According to r2SCAN meta-GGA, LiAgO2 [No. 47] has a total magnetic moment per atom of 0.00 μ_B/atom.
According to r2SCAN meta-GGA, CuCdO2 [No. 140] has a total magnetic moment per atom of 0.00 μ_B/atom.
At the r2SCAN meta-GGA level, YbRu2P2 [I4/mmm] shows a total magnetic moment per atom of 0.00 μ_B/atom.
According to DFT (PBE), MgPtSn [No. 216] has a total magnetic moment per atom of 0.00 μ_B/atom.
According to DFT (PBE), C49 hafnium disilicide [No. 63] has a total magnetic moment per atom of 0.00 μ_B/atom.
At the r2SCAN+rVV10 level, Ga2Ti7O6 [No. 12] shows a total magnetic moment per atom of 0.00 μ_B/atom.
At the r2SCAN meta-GGA level, TaOs [Pm-3m] shows a total magnetic moment per atom of 0.00 μ_B/atom.
At the DFT (PBE) level, Li2WO4 [I-4] shows a total magnetic moment per atom of 0.00 μ_B/atom.
At the r2SCAN meta-GGA level, lithium monoboride [No. 12] shows a total magnetic moment per atom of 0.00 μ_B/atom.
According to r2SCAN meta-GGA, half-Heusler ScPdBi has a total magnetic moment per atom of 0.00 μ_B/atom.
At the DFT (PBE) level, magnesium bichromate [No. 84] shows a total magnetic moment per atom of 0.00 μ_B/atom.
According to r2SCAN+rVV10, BiHgO2I [No. 62] has a total magnetic moment per atom of 0.00 μ_B/atom.
At the r2SCAN meta-GGA level, CsMo2Se2 [No. 187] shows a total magnetic moment per atom of 0.00 μ_B/atom.
According to DFT (PBE), Cs2MgH4 [I4/mmm] has a total magnetic moment per atom of 0.00 μ_B/atom.
At the r2SCAN meta-GGA level, anhydrous calcium sulfate [No. 102] shows a total magnetic moment per atom of 0.00 μ_B/atom.
According to r2SCAN meta-GGA, NaZnN [Pmn21] has a total magnetic moment per atom of 0.00 μ_B/atom.